Computed values

Calculations on SrCa2F6 (P-31m) (+0.8% biaxial strain in the (0001) plane) with r2SCAN (remark: without LO-TO splitting) yield a maximum zone-center phonon frequency (no LO-TO splitting) of 390 cm⁻¹.

Calculations on ordered TaAs₀.₄P₀.₆ (P6̄m2) with PBEsol (remark: without LO-TO splitting) yield a maximum zone-center phonon frequency (no LO-TO splitting) of 400 cm⁻¹.

With r2SCAN, we obtain for NaLiZnGeSe₄ (Pc) (remark: without LO-TO splitting) a maximum zone-center phonon frequency (no LO-TO splitting) of 330 cm⁻¹.

Calculations on Y2AlInO6 (Cm) (-3% biaxial strain in the (100) plane, other dimensions held) with r2SCAN (remark: without LO-TO splitting) yield a maximum zone-center phonon frequency (no LO-TO splitting) of 804 cm⁻¹.

With r2SCAN+D3(BJ)-ATM, we obtain for BaTlO6I (P312) (remark: without LO-TO splitting) a maximum zone-center phonon frequency (no LO-TO splitting) of 691 cm⁻¹.

Calculations on LiRuF6 (P312) (+1.2% biaxial strain in the (0001) plane) with HSE06 (remark: without LO-TO splitting) yield a maximum zone-center phonon frequency (no LO-TO splitting) of 673 cm⁻¹.

Calculations on Lu₃S₂ (R3̄m) with r2SCAN (remark: without LO-TO splitting) yield a maximum zone-center phonon frequency (no LO-TO splitting) of 290 cm⁻¹.

Calculations on PbZn₃SeTe₃ (Pmm2) with r2SCAN (remark: without LO-TO splitting) yield a maximum zone-center phonon frequency (no LO-TO splitting) of 181 cm⁻¹.

With PBEsol, we obtain for SnHgS₂ (P3m1) (remark: without LO-TO splitting) a maximum zone-center phonon frequency (no LO-TO splitting) of 342 cm⁻¹.

Calculations on TaRuAl (P6̄2m) with PBEsol (remark: without LO-TO splitting) yield a maximum zone-center phonon frequency (no LO-TO splitting) of 359 cm⁻¹.

With r2SCAN, we obtain for Ta₂ZnAl (Amm2) (biaxial ε_∥ = +3%, (001) plane) (remark: without LO-TO splitting) a maximum zone-center phonon frequency (no LO-TO splitting) of 360 cm⁻¹.

With HISS, we obtain for AuIn2 (Fm-3m) (+1.6% uniaxial strain along [111]) (remark: without LO-TO splitting) a maximum zone-center phonon frequency (no LO-TO splitting) of 122 cm⁻¹.

Calculations on ordered GaP₀.₈Sb₀.₂ (R3m) (under an applied pressure of 3 GPa) with PET-MAD-S 1.6 (machine-learned potential) (remark: without LO-TO splitting) yield a maximum zone-center phonon frequency (no LO-TO splitting) of 399 cm⁻¹.

Calculations on ordered SrSi₁.₅Ge₀.₅ (Pmm2) with PET-OMat-S (machine-learned potential) (remark: without LO-TO splitting) yield a maximum zone-center phonon frequency (no LO-TO splitting) of 395 cm⁻¹.

Calculations on CaScAg₂Pb₂ (P3̄m1) with PBEsol (remark: without LO-TO splitting) yield a maximum zone-center phonon frequency (no LO-TO splitting) of 205 cm⁻¹.

With PBEsol, we obtain for BaWF6 (Fm-3m) (+2% uniaxial strain along [001]) (remark: without LO-TO splitting) a maximum zone-center phonon frequency (no LO-TO splitting) of 618 cm⁻¹.

With r2SCAN, we obtain for CuAlTe₂ (I4̄2d) (biaxial ε_∥ = +1.5%, (100) plane) (remark: without LO-TO splitting) a maximum zone-center phonon frequency (no LO-TO splitting) of 316 cm⁻¹.

With PET-OMat-S (machine-learned potential), we obtain for Ta₂VC₃ (P4/mmm) (remark: without LO-TO splitting) a maximum zone-center phonon frequency (no LO-TO splitting) of 747 cm⁻¹.

Calculations on TiNbAl4 (F-43m) with r2SCAN (remark: without LO-TO splitting) yield a maximum zone-center phonon frequency (no LO-TO splitting) of 571 cm⁻¹.

Calculations on Sc₆NiRu₂Ir₃ (C2/m) (+3% strain along [010], no Poisson relaxation) with PBEsol (remark: without LO-TO splitting) yield a maximum zone-center phonon frequency (no LO-TO splitting) of 277 cm⁻¹.

Calculations on AgAlSiTe₄ (I4̄) with PET-OMAD-S (machine-learned potential) (remark: without LO-TO splitting) yield a maximum zone-center phonon frequency (no LO-TO splitting) of 363 cm⁻¹.

Calculations on LuGaB₂O₆ (R3̄) with PBEsol (remark: without LO-TO splitting) yield a maximum zone-center phonon frequency (no LO-TO splitting) of 1226 cm⁻¹.

With PBEsol, we obtain for TiPtAl (P6₃/mmc) (+2.4% axial strain in the [112̄0] direction) (remark: without LO-TO splitting) a maximum zone-center phonon frequency (no LO-TO splitting) of 339 cm⁻¹.

With r2SCAN+D3(BJ)-ATM, we obtain for Sr₅MgO₆ (C2/m) (biaxial ε_∥ = +3%, (100) plane) (remark: without LO-TO splitting) a maximum zone-center phonon frequency (no LO-TO splitting) of 450 cm⁻¹.

With PBEsol, we obtain for ordered HgS₀.₂Se₀.₈ (I4/mmm) (remark: without LO-TO splitting) a maximum zone-center phonon frequency (no LO-TO splitting) of 197 cm⁻¹.

With PET-MAD-S 1.6 (machine-learned potential), we obtain for SrNiO₃ (P6₃mc) (remark: without LO-TO splitting) a maximum zone-center phonon frequency (no LO-TO splitting) of 677 cm⁻¹.

Calculations on NaMg₄Sb₃ (R3̄m) with PET-MAD-S 1.6+D3(BJ) (machine-learned potential) (remark: without LO-TO splitting) yield a maximum zone-center phonon frequency (no LO-TO splitting) of 312 cm⁻¹.

With PBEsol, we obtain for ordered Ba₀.₇₅Ca₀.₂₅O (Cmmm) (remark: without LO-TO splitting) a maximum zone-center phonon frequency (no LO-TO splitting) of 433 cm⁻¹.

Calculations on IF3 (Cmc21) (at 4 GPa) with r2SCAN+D3(BJ) (remark: doubtful: it relaxed to a cell whose proportions differ from the given one's by over 8%; without LO-TO splitting) yield a maximum zone-center phonon frequency (no LO-TO splitting) of 608 cm⁻¹.

Calculations on Zr₄PdPt (P4/mmm) with EAM (force field) (remark: without LO-TO splitting) yield a maximum zone-center phonon frequency (no LO-TO splitting) of 185 cm⁻¹.

With r2SCAN, we obtain for Ni₂Cu₂Al (I4/mmm) (biaxial ε_∥ = -1%, (001) plane) (remark: without LO-TO splitting) a maximum zone-center phonon frequency (no LO-TO splitting) of 343 cm⁻¹.

Calculations on HfZrSi (P6₃/mmc) with BEEF-vdW (remark: without LO-TO splitting) yield a maximum zone-center phonon frequency (no LO-TO splitting) of 314 cm⁻¹.